TASK gives interstitial H near SiO<sub>2</sub>-covered polar faces of GaN (3.6 Å into amorphous SiO<sub>2</sub> from interface 2, N face (000-1) of GaN against SiO<sub>2</sub>, bonded to 1 O at charge +1 and to 1 Ga at charge -1) (remark: one site in one model; shallow levels aren't counted; includes a wider rearrangement of the stack) a stable charge state q at E<sub>F</sub> = E<sub>V</sub> (GaN) of 1 e and a most stable defect charge when the Fermi energy is at the bottom of the GaN conduction band of -1 e.